Computed values

Crystal, Symmetry, Case, Method, Result, experiment
calcium zirconium sulfide CaZrS₃, "Pnma, no. 62", "phosphorus dopant on a sulfur site (P_S) (next to 2 Zr), 1 in every 24 substituted", MACE-MPA-0 (machine-learned potential), substitutional energy 1.97 eV, -
B3 AlSb(110) surface, -, 4.4 Å slab, PBE+D4, valence band maximum below the vacuum level 5.26 eV, "ionisation energy = 5.22 eV (single crystal, (110) face, 2e+17 carriers per cm³, 300 K, p-type, photoemission threshold)"